{"compound": "WRhNi₂", "space_group": "P4/mmm, no. 123", "method": "DFT (PBEsol)", "elastic Debye temperature [K]": 376.1}
{"compound": "CuAgIrBr₆", "space_group": "R3, no. 146", "system": "+2.4% equibiaxial strain in (0001)", "method": "r2SCAN+D3(BJ)-ATM", "remark": "doubtful: the smearing may have much effect on the result", "net magnetic moment [μB per atom]": 0.11}
{"compound": "BiSeBr", "space_group": "P2₁/m, no. 11", "method": "r2SCAN+D4", "onset of strong absorption (10 per μm) [eV]": 2.709, "reflectance at 589 nm [%]": 29.62, "refractive index at 589 nm": 3.385, "extinction coefficient at 589 nm": 0.098, "refractive index at 193 nm": 0.530, "extinction coefficient at 193 nm": 1.659}
{"compound": "Ni₃Ga", "space_group": "I4/mmm, no. 139", "system": "uniaxial strain ∥ [110]: -0.75%", "method": "DFT (r2SCAN)", "volume [Å³ per atom]": 11.0}
{"compound": "Ga₃Sn₂", "space_group": "R3̄m, no. 166", "method": "DFT (PBEsol)", "lowest optical phonon at the zone centre (negative if imaginary) [cm⁻¹]": 75.81}
{"compound": "HfMn₂Ni₉", "space_group": "P4/mmm, no. 123", "method": "DFT (r2SCAN)", "lattice constant a [Å]": 3.612, "lattice constant c [Å]": 10.76, "density [g/cm³]": 9.661, "mean distance to the nearest neighbour [Å]": 2.507}
{"compound": "YPd₅Se", "space_group": "P4/mmm, no. 123", "method": "DFT (PBEsol)", "remark": "without LO-TO splitting", "highest zone-center phonon frequency [cm⁻¹]": 206}
{"compound": "TaCu₃Al", "space_group": "Cmcm, no. 63", "method": "DFT (PBEsol)", "lowest optical phonon at the zone centre (negative if imaginary) [cm⁻¹]": 61.34}
{"compound": "SmIr₃B", "space_group": "Pm3̄m, no. 221", "method": "SevenNet-l3i5 (machine-learned potential)", "shear modulus (Hill average) [GPa]": 56.80, "Young's modulus (Hill average) [GPa]": 155.7, "elastic constant C11 [GPa]": 314.5, "elastic constant C12 [GPa]": 142.8, "elastic constant C44 [GPa]": 42.83, "Poisson's ratio (Hill average)": 0.370}
{"compound": "Cd₂HgSe₃", "space_group": "Imm2, no. 44", "method": "hybrid DFT (HSE06)", "theoretical smallest direct gap [eV]": 0.920}
{"compound": "Ni9AuSn2", "space_group": "P4/mmm", "method": "DFT (r2SCAN)", "net magnetic moment [μB per atom]": 0.21}
{"compound": "Ba₂MoWO₆", "space_group": "Fm3̄m, no. 225", "method": "MS-PBEl", "net magnetic moment [μB per atom]": 0.20}